{"formula": "In5PAsSb3(010) surface", "sg": "Imm2", "case": "slab thickness = 6.7 Å", "xc": "DFT-r2SCAN", "ionization energy [eV]": 4.78}
{"formula": "Al2WNb3C2", "sg": "P3m1", "xc": "r2SCAN+rVV10", "mean density of states in a window of roughly ±0.4 eV centred on EF [states/eV per atom]": 0.356}
{"formula": "MnMgP", "sg": "P4/nmm", "case": "Ag-on-Mg substitution, 1/8 substitution", "xc": "DFT-r2SCAN", "cell parameter a [Å]": 3.711, "cell parameter along the c axis [Å]": 6.314, "doped-site bond distance d_avg, averaged over the 9 nearest neighbours [Å]": 2.832, "change in average atomic volume [%]": -0.116}
{"formula": "MnPSe4", "sg": "C2/m", "case": "2D sheet, 1 layer thick", "xc": "GAM", "remark": "doubtful: it includes the strain energy of another functional's geometry", "formation enthalpy [eV per atom]": 0.06}
{"formula": "GaO", "case": "(110) film, about 9 Å thick, with Al for the outermost Ga", "xc": "DFT-r2SCAN", "vacuum work function [eV]": 4.78}
{"formula": "GaAlS2Se", "sg": "Cm", "case": "(010) surface, 7.5 Å film", "xc": "DFT-PBEsol", "conduction band minimum below the vacuum level [eV]": 4.04}
{"formula": "Sn4InPd3Sr2", "sg": "P-4m2", "case": "neutral Pd on the Sn site (site 3 of 3), calculated in a cell of 30 atoms", "xc": "DFT-r2SCAN", "mean density of states in a window of roughly ±0.4 eV centred on EF [states/eV per atom]": 0.439}
{"formula": "Cu2GeS3", "sg": "Imm2", "case": "Bi-on-S substitution (next to 2 Cu and 2 Ge), 1/15 substitution", "xc": "DFT-PBEsol", "mean density of states in a window of roughly ±0.4 eV centred on EF [states/eV per atom]": 0.198}
{"formula": "Nb4AgAu3In4", "sg": "Imm2", "xc": "DFT-HSE06", "calculated VBM–CBM gap [eV]": 0.00}
{"formula": "Sr4SbBr5", "sg": "C2/m", "case": "neutral Sb on the Br site (site 2 of 3), 30-atom supercell, referenced to the pure elements", "xc": "DFT-r2SCAN", "E_f [eV]": 3.95}
{"formula": "IrCs3O4", "sg": "I4/mmm", "case": "S-on-O substitution, 1/16 substitution", "xc": "DFT-r2SCAN", "ΔE_sub [eV]": 1.77}
{"formula": "Ru3Rh", "sg": "P63/mmc", "case": "Cu substituting for Ru, 1 in 18", "xc": "vdW-DF2", "remark": "doubtful: it includes the strain energy of another functional's geometry", "ΔE_sub [eV]": 0.44}